Simulation summary

| Formula | Symmetry | Case | Theory | Result |
|---|---|---|---|---|
| Co4NiPd3Si4 | I-42m, No. 121 | at the lattice parameters of Pt4NiPd3Si4 | r2SCAN | density of states within about 0.4 eV of the Fermi level 0.424 states/eV per atom; spin polarisation near the Fermi level -10.40 %; largest spin moment on one atom 1.585 μB |
| LuAlWO6 | P312, No. 149 | - | HISS | computed smallest direct gap 5.371 eV |